{"compound": "H2O adsorbed on amorphous SiO2 with 4.1 Si-CH3 per nm²", "system": "coverage 0.69 per nm², intact", "method": "CCSD(T)-corrected RPA+rSE//r²SCAN+rVV10", "remark": "not checked against measurements; one small patch, and a learned potential made the glass", "binding energy to the surface (negative if bound) [eV]": -0.36}